Simulation summary

Sr3Ba on amorphous HfSiO4; r2SCAN (remark: a learned potential made the glass); electrode work function (WF) after interface cleavage: 2.482 eV
crystalline Au3Mo electrode on a-HfO2, with 2 interfacial O atoms per nm²; r2SCAN (remark: a learned potential made the glass); electrode work function (WF) after interface cleavage: 5.358 eV; W_sep (unrelaxed): 2.006 J m-2
crystalline TiZrN2 electrode on a-HfSiO4, with 2 interfacial O atoms per nm²; r2SCAN (remark: a learned potential made the glass); electrode work function (WF) after interface cleavage: 4.519 eV; W_sep (unrelaxed): 2.766 J m-2
crystalline CdPt on amorphous HfSiO4 with 2 O/nm² between them; r2SCAN (remark: a learned potential made the glass); electrode work function (WF) after interface cleavage: 4.697 eV; W_sep (unrelaxed): 1.401 J m-2